Calculated properties

[optPBE-vdW] Ti2VMo2 (R-3m, rhombohedral), substitutional tantalum on the titanium site (Ta_Ti), site fraction 1/14: average DOS within approximately ±0.4 eV of the Fermi level = 1.235 states/eV per atom